First-principles data

1. O9Sc4Sr3 [R-3]: MACE-MPA-0 (machine-learned potential) G_VRH 67.01 GPa, E_VRH 171.3 GPa, C11 235.8 GPa, C12 90.15 GPa, C13 56.03 GPa, C33 283.5 GPa
2. BaO2V [R-3m]: CHGNet 0.3.0 (machine-learned potential) (remark: not the ground state) G_VRH 46.63 GPa, E_VRH 120.5 GPa, C11 148.7 GPa, C12 44.05 GPa, C13 86.15 GPa, C33 157.5 GPa
3. AlAsGa4N4 [R3m]: PET-OMAD-S (machine-learned potential) G_VRH 57.37 GPa, E_VRH 151.4 GPa, C11 219.5 GPa, C12 89.84 GPa, C13 95.76 GPa, C33 258.9 GPa
4. Sr4Ag [Pm-3m]: HSE06 G_VRH 8.77 GPa, E_VRH 22.09 GPa, C11 33.09 GPa, C12 6.40 GPa, C44 6.58 GPa, Poisson's ratio (Voigt–Reuss–Hill average) 0.259
5. Ag5La [F-43m]: PET-OMat-S (machine-learned potential) G_VRH 20.42 GPa, E_VRH 56.09 GPa, C11 98.15 GPa, C12 61.67 GPa, C44 22.02 GPa, Poisson's ratio (Voigt–Reuss–Hill average) 0.373
6. In4AlAs5 [I-4]: MACE-MPA-0 (machine-learned potential) G_VRH 23.21 GPa, E_VRH 61.28 GPa, C11 81.71 GPa, C12 40.73 GPa, C13 48.03 GPa, C33 74.60 GPa
7. ordered Ga0.25Al0.75Sb0.25As0.75 [P3m1]: PBEsol G_VRH 33.99 GPa, E_VRH 86.78 GPa, C11 112.8 GPa, C12 45.77 GPa, C13 32.21 GPa, C33 136.6 GPa
8. Ni2PdSn [P4/mmm]: PET-OMat-S (machine-learned potential) G_VRH 63.40 GPa, E_VRH 167.8 GPa, frequency of the highest optical mode at Γ in the computed cell 244.4 cm-1, Poisson's ratio (Voigt–Reuss–Hill average) 0.323, longitudinal wave velocity of the polycrystalline aggregate 4.916 km/s, S-wave velocity of the polycrystalline material 2.513 km/s
9. MoGeO2 [C2/m]: rVV10 G_VRH 69.10 GPa, E_VRH 176.5 GPa, frequency of the highest optical mode at Γ in the computed cell 551.3 cm-1, Poisson's ratio (Voigt–Reuss–Hill average) 0.277, longitudinal wave velocity of the polycrystalline aggregate 5.808 km/s, S-wave velocity of the polycrystalline material 3.226 km/s
10. AgGaMg2S4 [I-42m]: PBEsol G_VRH 19.55 GPa, E_VRH 53.21 GPa, C11 81.13 GPa, C12 58.17 GPa, C13 55.53 GPa
11. AlB2P2Sb [P3m1]: PET-OMat-S (machine-learned potential) G_VRH 66.80 GPa, E_VRH 163.9 GPa, C11 182.8 GPa, C12 49.19 GPa, C13 50.13 GPa, C33 241.6 GPa
12. Cs2AgAuTe2 [P-6m2]: LDA G_VRH 16.03 GPa, E_VRH 41.56 GPa, C11 77.39 GPa, C12 45.13 GPa, C13 14.56 GPa, C33 37.56 GPa
13. ordered HgS0.75Te0.25 [R3m]: PBEsol G_VRH 13.97 GPa, E_VRH 38.55 GPa, C11 77.13 GPa, C12 43.22 GPa, C13 38.20 GPa, C33 86.55 GPa
14. NbRh2 [Fd-3m]: MACE-MPA-0 (machine-learned potential) G_VRH 88.13 GPa, E_VRH 231.8 GPa, C11 290.3 GPa, C12 168.0 GPa, C44 112.6 GPa, Poisson's ratio (Voigt–Reuss–Hill average) 0.315
15. CuBSSe [I212121]: PET-MAD-S 1.6 (machine-learned potential) G_VRH 55.45 GPa, E_VRH 140.3 GPa, Poisson's ratio (Voigt–Reuss–Hill average) 0.265, longitudinal wave velocity of the polycrystalline aggregate 5.895 km/s, S-wave velocity of the polycrystalline material 3.332 km/s, elastic Debye temperature θD 443.4 K
16. ordered Cd0.5Hg0.5S0.25Se0.5Te0.25 [Amm2]: PET-OMat-S (machine-learned potential) G_VRH 13.75 GPa, E_VRH 37.11 GPa, Poisson's ratio (Voigt–Reuss–Hill average) 0.349, longitudinal wave velocity of the polycrystalline aggregate 3.062 km/s, S-wave velocity of the polycrystalline material 1.474 km/s, elastic Debye temperature θD 157.1 K